When Cs$_{2}$MgMnF$_{6}$ [No. 123] is calculated with r2SCAN+U, the energy relative to the most stable decomposition products is 25 meV atom⁻¹.

When RbFeTe2 [Cccm] is calculated with r2SCAN+rVV10, the energy relative to the most stable decomposition products is 20 meV atom⁻¹.

We ran DFT (r2SCAN) on LiVH$_{3}$ [No. 167] and found that its energy relative to the most stable decomposition products is 23 meV atom⁻¹.

When AgVF$_{7}$ [No. 74] is calculated with r2SCAN+U, the energy relative to the most stable decomposition products is 21 meV atom⁻¹.

We ran DFT (r2SCAN) on CaFeSiO$_{5}$ [No. 15] and found that its energy relative to the most stable decomposition products is 21 meV atom⁻¹.

We ran r2SCAN+D4 on (H2O2)(Cl2)2 [C2] and found that its energy relative to the most stable decomposition products is 165 meV atom⁻¹.

When Cs$_{3}$MnFeS$_{4}$ [No. 1] is calculated with DFT (PBE), the energy relative to the most stable decomposition products is -14 meV atom⁻¹.

When La$_{2}$TiVO$_{6}$ [No. 148] is calculated with DFT (r2SCAN), the energy relative to the most stable decomposition products is 7 meV atom⁻¹.

We ran r2SCAN+rVV10 on Sr$_{2}$Zn$_{2}$Sb$_{3}$As [No. 107] and found that its energy relative to the most stable decomposition products is 26 meV atom⁻¹ and its N(E$_{F}$) is 0.11 per eV per atom.

We ran DFT (r2SCAN) on YAsOSe$_{2}$ [No. 13] and found that its energy relative to the most stable decomposition products is 6 meV atom⁻¹.

We ran r2SCAN+rVV10 on RbKIF$_{2}$ [No. 139] and found that its energy relative to the most stable decomposition products is 36 meV atom⁻¹.

When Ni$_{7}$O$_{8}$ [No. 225] is calculated with r2SCAN+U, the energy relative to the most stable decomposition products is -15 meV atom⁻¹.

We ran r2SCAN+U on CrV$_{4}$O$_{6}$ [No. 1] and found that its energy relative to the most stable decomposition products is 38 meV atom⁻¹.

We ran r2SCAN+rVV10 on CuFeSiO$_{4}$ [No. 82] and found that its energy relative to the most stable decomposition products is 147 meV atom⁻¹.

When Cd$_{4}$GaSbTe$_{4}$ [No. 160] is calculated with r2SCAN+D3, the energy relative to the most stable decomposition products is 30 meV atom⁻¹.

We ran r2SCAN+U on CeYSc$_{2}$O$_{6}$ [No. 31] and found that its energy relative to the most stable decomposition products is 13 meV atom⁻¹.